Computed values

IrF4 [P212121] was studied in DFT-r2SCAN, where its volume magnetization μ_0M equals 0.19 T. Within r2SCAN+U, Cu2Ba2SbO6 [C2/m] is found to have a volume magnetization μ_0M of 0.072 T and a spin polarisation at the Fermi level of -100 %. Within DFT-r2SCAN, GaCuPtNi [F-43m] is found to have a volume magnetization μ_0M of 0.032 T and a spin polarisation at the Fermi level of -11 %. Within DFT-r2SCAN, Ga9Ir2La [P6/mmm] is found to have a volume magnetization μ_0M of 0.009 T and a spin polarisation at the Fermi level of 19 %. Pu2SrRbI8 [P2/m] was studied in r2SCAN+U, where its volume magnetization μ_0M equals 0.22 T and its spin polarisation at the Fermi level equals 100 %. Within DFT-r2SCAN, KPuO2(AsO4) [P-1] is found to have a volume magnetization μ_0M of 0.15 T. Within r2SCAN+U, CoNi4Li5O10 [C2/m] is found to have a volume magnetization μ_0M of 0.28 T and a spin polarisation at the Fermi level of 100 %. Within DFT-r2SCAN, AlTaCo2 [P4/mmm] is found to have a volume magnetization μ_0M of 0.47 T and a spin polarisation at the Fermi level of 82 %. As measured, AlTaCo2 (phase not stated) has a saturation moment per atom of 0.375 μB (at 4.2 or 5 K). Within r2SCAN+U+rVV10, VCuRb2I6 [C2] is found to have a volume magnetization μ_0M of 0.064 T. Within r2SCAN+rVV10, PuHg3S2Cl6 [C2/m] is found to have a volume magnetization μ_0M of 0.14 T. Within DFT-r2SCAN, ZrIn2F11 [Ibam] is found to have a volume magnetization μ_0M of 0.059 T. Within DFT-r2SCAN, PuPaGe2O8 [I-4m2] is found to have a volume magnetization μ_0M of 0.35 T. Within r2SCAN+U, PuKRbCl6 [Cc] is found to have a volume magnetization μ_0M of 0.17 T. Within DFT-r2SCAN, Ga4Fe3V9 [Pm] is found to have a volume magnetization μ_0M of 0.068 T and a spin polarisation at the Fermi level of 31 %. Within DFT-r2SCAN, Ni3Yb [R-3m] is found to have a volume magnetization μ_0M of 0.28 T and a spin polarisation at the Fermi level of -73 %. In experiments on Ni3Yb (R-3m), the saturation moment per atom is 0.5 μB. Within DFT-r2SCAN, Zr5FeSb2 [I4/mcm] is found to have a volume magnetization μ_0M of 0.19 T and a spin polarisation at the Fermi level of 26 %.